Computed values

Task: estimate the ωB97M-V//ωB97X-D3(BJ) result for gaseous Ga(NEt2) (name: (diethylamido)gallium).
Answer: vertical ionization energy 7.73 eV

Task: estimate the B2GP-PLYP-D3(BJ)//ωB97X-D3(BJ) result for gaseous InF2Cl (name: chlorodifluoroindium) (remark: not checked against measurements).
Answer: vertical ionization energy 12.52 eV, adiabatic ionization energy 11.70 eV, vertical electron affinity EA_v 1.34 eV, adiabatic electron affinity 2.46 eV and VDE (anion) 3.54 eV

Q: What does ωB97M-V//ωB97X-D3(BJ) give for gaseous TeCl(NEtMe) (name: chloro(ethylmethylamido)tellurium) (remark: not checked against measurements)?
A: The vertical ionization energy is 8.26 eV, the vertical electron affinity EA_v is 0.18 eV and the adiabatic electron affinity is 1.50 eV.

Task: estimate the ωB97M-V//ωB97X-D3(BJ) result for gaseous Mg(OH)(OEt) (name: ethoxo(hydroxo)magnesium) (remark: not checked against measurements).
Answer: vertical ionization energy 9.51 eV, adiabatic ionization energy 9.00 eV, adiabatic electron affinity 0.23 eV and VDE (anion) 0.97 eV

Q: What does CCSD(T)//ωB97X-D3(BJ) give for gaseous Se(NMe2)2 (name: bis(dimethylamido)selenium) (remark: not checked against measurements)?
A: The vertical ionization energy is 8.05 eV and the adiabatic ionization energy is 7.32 eV.

Task: estimate the r2SCAN-D4//ωB97X-D3(BJ) result for gaseous MgH(vinyl) (name: hydrido(vinyl)magnesium) (remark: not checked against measurements).
Answer: vertical ionization energy 8.81 eV, adiabatic ionization energy 8.32 eV, adiabatic electron affinity 0.34 eV and VDE (anion) 0.80 eV

Q: What does CCSD(T)//ωB97X-D3(BJ) give for gaseous ScCl2I (name: dichloroiodoscandium) (remark: not checked against measurements)?
A: The vertical ionization energy is 10.05 eV, the adiabatic ionization energy is 9.77 eV and the adiabatic electron affinity is 1.91 eV.

Q: What does PBE0-D3(BJ)//ωB97X-D3(BJ) give for gaseous YBr2 (name: yttrium dibromide) (remark: not checked against measurements)?
A: The vertical ionization energy is 6.64 eV, the adiabatic ionization energy is 6.52 eV, the vertical electron affinity EA_v is 1.35 eV, the adiabatic electron affinity is 1.47 eV and the VDE (anion) is 1.57 eV.

Task: estimate the ωB97M-V//ωB97X-D3(BJ) result for gaseous AlCl2(SH) (name: dichloro(sulfanyl)aluminium) (remark: not checked against measurements).
Answer: vertical ionization energy 10.61 eV, adiabatic ionization energy 10.08 eV, adiabatic electron affinity 1.03 eV and VDE (anion) 2.18 eV

Task: estimate the PBE0-D3(BJ)//ωB97X-D3(BJ) result for gaseous P(tBu)Cl2 (name: (tert-butyl)dichlorophosphine).
Answer: vertical ionization energy 9.06 eV

Task: estimate the B2GP-PLYP-D3(BJ)//ωB97X-D3(BJ) result for gaseous ZnMeBr (name: bromo(methyl)zinc).
Answer: vertical ionization energy 10.42 eV

Task: estimate the PBE0-D3(BJ)//ωB97X-D3(BJ) result for gaseous PHEt (name: ethylhydridophosphorus) (remark: not checked against measurements).
Answer: vertical ionization energy 8.81 eV, first adiabatic ionization energy (cation relaxes to a rearranged structure) 7.92 eV, vertical electron affinity EA_v 0.74 eV, adiabatic electron affinity 0.87 eV and VDE (anion) 0.88 eV

Task: estimate the r2SCAN-D4//ωB97X-D3(BJ) result for gaseous ZnMeCl (name: chloro(methyl)zinc) (remark: this method's mean absolute error is over its lab check's limit).
Answer: vertical ionization energy 10.65 eV

Q: What does r2SCAN-D4//ωB97X-D3(BJ) give for gaseous SiH3I (name: iodosilane) (remark: this method's mean absolute error is over its lab check's limit)?
A: The vertical ionization energy is 9.68 eV.

Task: estimate the B2GP-PLYP-D3(BJ)//ωB97X-D3(BJ) result for gaseous MoCl(CO) (name: carbonylchloromolybdenum) (remark: not checked against measurements).
Answer: vertical ionization energy 8.43 eV, adiabatic ionization energy 7.97 eV, vertical electron affinity EA_v 1.04 eV, adiabatic electron affinity 1.31 eV and VDE (anion) 1.63 eV

Task: estimate the CCSD(T)//ωB97X-D3(BJ) result for gaseous PdOCl (name: chlorooxopalladium) (remark: not checked against measurements).
Answer: vertical ionization energy 10.76 eV, adiabatic ionization energy 10.73 eV, vertical electron affinity EA_v 3.34 eV, adiabatic electron affinity 3.41 eV and VDE (anion) 3.48 eV

Task: estimate the CCSD(T)//ωB97X-D3(BJ) result for gaseous Co(allyl) (name: (allyl)cobalt) (remark: not checked against measurements).
Answer: vertical ionization energy 6.68 eV, adiabatic ionization energy 6.55 eV and vertical electron affinity EA_v 0.80 eV

Task: estimate the PBE0-D3(BJ)//ωB97X-D3(BJ) result for gaseous CuCl(PF3) (name: chloro(trifluorophosphine)copper) (remark: not checked against measurements).
Answer: vertical ionization energy 9.98 eV, vertical electron affinity EA_v 0.30 eV, adiabatic electron affinity 1.09 eV and VDE (anion) 3.77 eV

Q: What does CCSD(T)//ωB97X-D3(BJ) give for gaseous BMeCl (name: chloro(methyl)boron) (remark: not checked against measurements)?
A: The vertical ionization energy is 8.03 eV, the vertical electron affinity EA_v is 0.30 eV, the adiabatic electron affinity is 0.70 eV and the VDE (anion) is 1.22 eV.

Task: estimate the CCSD(T)//ωB97X-D3(BJ) result for gaseous TeCl (name: tellurium monochloride) (remark: not checked against measurements).
Answer: vertical ionization energy 8.87 eV, adiabatic ionization energy 8.85 eV, vertical electron affinity EA_v 2.17 eV and VDE (anion) 2.36 eV

Q: What does ωB97M-V//ωB97X-D3(BJ) give for gaseous Ta(SiH3)Cl4 (name: tetrachloro(silyl)tantalum) (remark: not checked against measurements)?
A: The vertical ionization energy is 9.61 eV, the first adiabatic ionization energy (cation relaxes to a rearranged structure) is 7.87 eV, the vertical electron affinity EA_v is 2.05 eV, the adiabatic electron affinity is 2.50 eV and the VDE (anion) is 2.93 eV.

Q: What does ωB97M-V//ωB97X-D3(BJ) give for gaseous InMe3(NHMe2) (name: (dimethylamine)trimethylindium) (remark: not checked against measurements)?
A: The vertical ionization energy is 8.42 eV and the adiabatic ionization energy is 7.41 eV.

Task: estimate the CCSD(T)//ωB97X-D3(BJ) result for gaseous Mo(CO)(PF3) (name: carbonyl(trifluorophosphine)molybdenum) (remark: not checked against measurements; a ground state's spin is unsure).
Answer: vertical ionization energy 7.66 eV, vertical electron affinity EA_v 1.32 eV and adiabatic electron affinity 1.70 eV

Q: What does B2GP-PLYP-D3(BJ)//ωB97X-D3(BJ) give for gaseous Hf(MeCp)2 (name: bis(methylcyclopentadienyl)hafnium) (remark: not checked against measurements; a ground state's spin is unsure)?
A: The vertical ionization energy is 5.29 eV, the adiabatic ionization energy is 5.11 eV and the vertical electron affinity EA_v is 0.14 eV.